Computed values

compound; method; average DOS within approximately ±0.2 eV of the Fermi level [states/eV per atom]; mean carrier speed at the Fermi energy [10⁵ m/s]
hexagonal WC; DFT-r2SCAN; 0.151; 5.427